Calculated properties

With MACE-MPA-0 (machine-learned potential), we obtain for a neutral vacancy on the S sublattice (site 4 of 6) in W$_{3}$NbS$_{6}$Te$_{2}$ in Cm (24-atom cell, from the pure elements) (remark: doubtful: it includes the strain energy of another functional's geometry) a formation enthalpy of 3.24 eV.

Calculations on Ag$_{2}$AuPt in C2/m with r²SCAN+SOC yield an average DOS within approximately ±0.2 eV of the Fermi level of 0.384 states/eV per atom and a ⟨v$_{F}$⟩ of 7.570 10⁵ m/s.

Calculations on a neutral Al-on-Hf antisite in HfCu2Al in P63/mmc (32-atom cell) with DFT-PBEsol yield an average DOS within approximately ±0.4 eV of the Fermi level of 0.388 states/eV per atom.

With PET-OMAD-S (machine-learned potential), we obtain for Mo$_{3}$V$_{2}$Nb$_{4}$ in P-3m1 an atomic volume of 15.7 Å3/atom.

Calculations on the (110) surface of B2 HfRu in Pm-3m (18.1 Å film) with rev-vdW-DF2 (remark: doubtful: it includes the strain energy of another functional's geometry) yield a surface energy σ of 2.58 J/m².

With DFT-r2SCAN, we obtain for a sheet of Hf2TaSe6 a lattice constant a of 3.674 Å, a unit-cell parameter b of 19.14 Å and a distance between the outermost atomic planes of 3.190 Å.

Calculations on ZnAgPd$_{3}$ in C2/m with DFT (LDA) yield an average DOS within approximately ±0.4 eV of the Fermi level of 0.496 states/eV per atom.

Calculations on ScLuMgB$_{6}$ in P-6m2 with DFT-HSE06 yield an average DOS within approximately ±0.4 eV of the Fermi level of 0.157 states/eV per atom, a VRH shear modulus G of 181.2 GPa, a Hill-averaged Young's modulus of 406.3 GPa, an ω$_{max}$(Γ) of the simulation cell of 822.6 cm⁻¹, a VRH Poisson's ratio of 0.121 and a polycrystalline P-wave velocity of 8.703 km s⁻¹.

With DFT-PBEsol, we obtain for the Mn$_{3}$Sb$_{2}$ (10-11) surface in R-3m (17.9 Å film) (remark: doubtful) a mean nearest-neighbor separation of 2.549 Å, a height difference between the highest and lowest nuclei in the film of 17.08 Å and a separation of the closest pair of atoms of 2.425 Å.

With DFT-r2SCAN, we obtain for a neutral vacancy on the P sublattice in NaGeP in P6$_{3}$mc (24-atom cell, from the pure elements) a formation enthalpy of 2.01 eV.

With DFT-PBEsol, we obtain for Au substituting for Pd (9-fold site) in Ga$_{6}$Pd$_{4}$Ca in P-6m2 (1 in 12) an average DOS within approximately ±0.4 eV of the Fermi level of 0.347 states/eV per atom.

Calculations on the Al$_{2}$BPAs$_{2}$ (11-20) surface in P3m1 (5.6 Å film) with DFT-r2SCAN yield a calculated lowest direct band-gap energy E$_{dir}$ of 0.574 eV.

With DFT-HSE06, we obtain for Ga$_{4}$BiTa$_{7}$C$_{4}$ in P-3m1 (far pair) an average DOS within approximately ±0.4 eV of the Fermi level of 0.312 states/eV per atom.

With DFT-PBEsol, we obtain for In substituting for Al (14-fold site) in Fe4Al3Si in P4/mmm (1 in 12) an average DOS within approximately ±0.4 eV of the Fermi level of 0.988 states/eV per atom and a largest on-site spin moment of 0.804 Bohr magnetons.

Calculations on In substituting for Pb (site 1 of 4) in Pb4Sn2Se5Te in P3m1 (1 in 12) with r²SCAN+rVV10 (remark: doubtful: it includes the strain energy of another functional's geometry) yield a ΔE$_{sub}$ of 0.45 eV.

With r²SCAN+D3(BJ), we obtain for the (001) facet of calcium nitride hydride (Ca$_{2}$NH) in Fd-3m (12.5 Å film) an E$_{vac}$ − E$_{CBM}$ of 1.26 eV.

With GW (G₀W₀@r²SCAN), we obtain for a neutral S vacancy (next to 4 Ca and 1 Sn) in Ca2SnS4 in Pbam (28-atom cell) a calculated largest E$_{g}$ near the Fermi energy of 1.257 eV and a calculated energy gap between occupied and unoccupied states of 1.257 eV. Experimentally, undoped Ca2SnS4 (orthorhombic) has a band gap of 2.32 eV.

With HISS, we obtain for neutral antisite N on the C sublattice in Sc$_{4}$CNSe$_{2}$ in P2/m (32-atom cell) an average DOS within approximately ±0.4 eV of the Fermi level of 0.261 states/eV per atom.

Calculations on P substituting for Se (site 3 of 7) in Ga$_{8}$TeSe$_{7}$ in P1 (1 in 14) with mTASK (remark: doubtful: the moment doesn't fit the electron count, so bands are partly filled on this k-mesh) yield a M$_{tot}$ per cell of 0.556 Bohr magnetons and a largest on-site spin moment of 0.086 Bohr magnetons.

Calculations on Ni substituting for Cu in CuCoTi$_{2}$ in Fm-3m (1 in 8) with DFT-HSE06 yield an average DOS within approximately ±0.4 eV of the Fermi level of 0.676 states/eV per atom.

Calculations on Sr2Pt4Zn3Al in P-4m2 with DFT-PBEsol yield an average DOS within approximately ±0.4 eV of the Fermi level of 0.335 states/eV per atom, a VRH shear modulus G of 30.45 GPa, a Hill-averaged Young's modulus of 83.29 GPa, a c$_{11}$ of 141.3 GPa, a c$_{12}$ of 66.97 GPa and a c$_{13}$ of 96.69 GPa.

Calculations on the TaTi$_{2}$Ge$_{2}$ (100) surface in P4/mbm (6.8 Å film) with r²SCAN+D3(BJ)-ATM yield a surface energy σ of 2.73 J/m².

Calculations on Ga substituting for Sb in Pd$_{4}$Mg$_{3}$Sb in R-3m (1 in 4) with DFT-PBEsol yield a ΔE$_{sub}$ of -0.26 eV.

With WC, we obtain for Mg substituting for Cu in L12 AuCu3 in Pm-3m (16.7% Mg) an average DOS within approximately ±0.4 eV of the Fermi level of 0.304 states/eV per atom.